{"formula": "ordered CsI₀.₈Cl₀.₂", "sg": "#166", "xc": "DFT (PBE)", "formation energy from the elements [eV atom⁻¹]": -1.65}
{"formula": "Hf₂Ir₂Sn", "sg": "#164", "xc": "DFT (PBE)", "calculated band gap [eV]": 0.00}
{"formula": "LaAgO2", "sg": "P63/mmc", "xc": "DFT (r2SCAN)", "smallest principal effective mass of holes [m0]": 3.41, "largest principal effective mass of holes [m0]": 4.81, "DOS effective mass m_d* for holes [m0]": 19.01, "separation ΔE between the top valence band and the next lower band at the hole band edge [eV]": 0.03, "smallest energy separation to the next band among states near the valence band maximum [eV]": 0.00, "abs(E_v↑ − E_v↓) [eV]": 0.00}
{"formula": "Ta2ReCoP2", "sg": "Pmc21", "xc": "DFT (r2SCAN)", "mass per unit volume [g/cc]": 13.70, "decomposition energy ΔE_d (compound minus competing phases) [meV atom⁻¹]": 89, "atomisation energy per atom [eV atom⁻¹]": 6.48, "density of states at the Fermi energy [per eV per atom]": 0.28}
{"formula": "ScTiNiB6", "sg": "Pmma", "xc": "DFT (r2SCAN)", "net magnetic moment μ [Bohr magnetons per atom]": 0.00}
{"formula": "CsSrBi", "sg": "#216", "xc": "hybrid DFT (HSE06)", "calculated min. direct gap [eV]": 1.49}
{"formula": "V5O6", "sg": "P-1", "xc": "r²SCAN+U", "volume per atom [Å^3/atom]": 10.3}
{"formula": "Ti₃Co₂Si₃", "sg": "#63", "xc": "DFT (PBE)", "formation energy from the elements [eV atom⁻¹]": -0.77}
{"formula": "gadolinium scandium oxide", "sg": "#62", "xc": "DFT (r2SCAN)", "formation energy from the elements [eV atom⁻¹]": -3.80}
{"formula": "RbMoF₆", "sg": "#132", "xc": "DFT (PBE)", "volume per atom [Å^3/atom]": 19.6}
{"formula": "SmRu₂", "sg": "#194", "xc": "DFT (PBE)", "remark": "4f moments left out", "net magnetic moment μ [Bohr magnetons per atom]": 0.00}
{"formula": "LiLa3O", "sg": "Pm-3m", "xc": "DFT (r2SCAN)", "formation energy from the elements [eV atom⁻¹]": -1.15}
{"formula": "Y₂Te₄O₁₁", "sg": "#15", "xc": "DFT (r2SCAN)", "volume per atom [Å^3/atom]": 14.6}
{"formula": "Y3Bi4O8Cl5", "sg": "P4mm", "xc": "DFT (r2SCAN)", "net magnetic moment μ [Bohr magnetons per atom]": 0.00}
{"formula": "CsAuHg", "sg": "#44", "xc": "DFT (PBE)", "volume per atom [Å^3/atom]": 34.4}
{"formula": "V₃Re₄B₃", "sg": "#186", "xc": "DFT (r2SCAN)", "net magnetic moment μ [Bohr magnetons per atom]": 0.00}
{"formula": "CsCuCoF₇", "sg": "#7", "xc": "r²SCAN+U", "net magnetic moment μ [Bohr magnetons per atom]": 0.00}
{"formula": "Ca₂EuAlO₅", "sg": "#99", "xc": "DFT (r2SCAN)", "volume per atom [Å^3/atom]": 12.2}
{"formula": "Tl₂MnPt₃S₆", "sg": "#164", "xc": "DFT (r2SCAN)", "volume per atom [Å^3/atom]": 21.9}
{"formula": "Sr5Mn3O8", "sg": "F222", "xc": "r²SCAN+U", "formation energy from the elements [eV atom⁻¹]": -2.55}
{"formula": "LaRhIn₂", "sg": "#63", "xc": "DFT (PBE)", "mass per unit volume [g/cc]": 8.28, "decomposition energy ΔE_d (compound minus competing phases) [meV atom⁻¹]": -41, "atomisation energy per atom [eV atom⁻¹]": 4.30, "density of states at the Fermi energy [per eV per atom]": 0.47}
{"formula": "Sc₂Ni₂GeTe", "sg": "#115", "xc": "DFT (r2SCAN)", "calculated min. direct gap [eV]": 0.21}
{"formula": "double perovskite Y₂CoMnO₆", "xc": "r²SCAN+U", "mass per unit volume [g/cc]": 5.86, "decomposition energy ΔE_d (compound minus competing phases) [meV atom⁻¹]": -30}
{"formula": "Ni₂Mn₃O₈", "sg": "#160", "xc": "DFT (r2SCAN)", "maximum magnetic moment on an individual atom [Bohr magnetons]": 2.49, "μ_0M_s [T]": 0.00, "ferromagnetic stabilization energy relative to the lowest competing magnetic order [meV per magnetic atom]": -72}
{"formula": "Cs₂ReBr₆", "sg": "#225", "xc": "r²SCAN+rVV10", "mass per unit volume [g/cc]": 5.14, "decomposition energy ΔE_d (compound minus competing phases) [meV atom⁻¹]": -111, "atomisation energy per atom [eV atom⁻¹]": 3.33}
{"formula": "NaCaMo₂O₆", "sg": "#26", "xc": "DFT (r2SCAN)", "volume per atom [Å^3/atom]": 11.5}
{"formula": "NaCr₅Se₈", "sg": "#12", "xc": "DFT (r2SCAN)", "mass per unit volume [g/cc]": 5.20, "decomposition energy ΔE_d (compound minus competing phases) [meV atom⁻¹]": 80, "atomisation energy per atom [eV atom⁻¹]": 3.60, "density of states at the Fermi energy [per eV per atom]": 0.31}
{"formula": "AgFeS2", "sg": "P-4m2", "xc": "r²SCAN+rVV10", "net magnetic moment μ [Bohr magnetons per atom]": 0.00}
{"formula": "Lu₅Fe₂O₁₂", "sg": "#5", "xc": "r²SCAN+U", "maximum magnetic moment on an individual atom [Bohr magnetons]": 3.29, "μ_0M_s [T]": 0.36, "ferromagnetic stabilization energy relative to the lowest competing magnetic order [meV per magnetic atom]": 2}
{"formula": "ThCo2Sn", "sg": "Fm-3m", "xc": "DFT (r2SCAN)", "formation energy from the elements [eV atom⁻¹]": -0.20}
{"formula": "half-Heusler TiPtSn", "sg": "F-43m", "xc": "DFT (r2SCAN)", "mass per unit volume [g/cc]": 10.14, "decomposition energy ΔE_d (compound minus competing phases) [meV atom⁻¹]": -259, "atomisation energy per atom [eV atom⁻¹]": 5.48}
{"formula": "Li4Ta2O7", "sg": "P4mm", "xc": "DFT (r2SCAN)", "net magnetic moment μ [Bohr magnetons per atom]": 0.00}